DFT results

InZn4Al2 [C2/m]
functional: GGA-PBEsol
electronic DOS in a window of about ±0.2 eV centered on the Fermi energy: 0.326 states/eV per atom

TaCr2 [Fd-3m], +2% uniaxial strain along [111], other dimensions held
functional: HSE06
electronic DOS in a window of about ±0.2 eV centered on the Fermi energy: 0.531 states/eV per atom
energy difference ΔE with respect to the unstrained lattice: 6.551 meV per atom
axial stress under uniaxial loading (tensile positive): 7.774 GPa

TiAu2 [I4/mmm], biaxially strained by +2.4% in the (100) plane, cell otherwise fixed
functional: r2SCAN+D3(BJ)
electronic DOS in a window of about ±0.2 eV centered on the Fermi energy: 0.477 states/eV per atom
mean Fermi velocity ⟨vF⟩: 3.426 10⁵ m/s
spin polarization near EF: 41.20 %
max. atomic spin moment ms: 0.554 μB

Al7As2Sb5 [R3m]
functional: BEEF-vdW
remark: doubtful: it includes the strain energy of another functional's geometry
ΔHf: -0.21 eV/atom

CaSb2 (calcium diantimonide) [P21/m]
functional: GGA-PBEsol
electronic DOS in a window of about ±0.4 eV centered on the Fermi energy: 0.342 states/eV per atom
highest Gamma-point phonon wavenumber of the calculated cell: 195.0 cm^-1

SnSb2S2Te2 [R3m], under uniaxial strain of +2.4% in the [1-100] direction, other dimensions fixed
functional: rVV10
calculated E_gap: 0.00 eV

theta-TaN [P-6m2], +1.5% biaxial strain in the (10-10) plane
functional: r²SCAN
min. optical phonon freq. at Γ (imag. as negative): 494.6 cm^-1

Sc4SbTe4 [C2/m], [001] axis strained uniaxially by -2%
functional: LDA
average volume per atom: 25.5 Å3/atom